Computed values

MgTi$_2$Nb [No. 123] / HISS / density of states within about 0.4 eV of the Fermi level 0.898 states/eV per atom
CaMgIn [No. 139], Cd on the Mg site (Cd$_{\mathrm{Mg}}$), 1 out of 10 / r²SCAN / density of states within about 0.4 eV of the Fermi level 0.561 states/eV per atom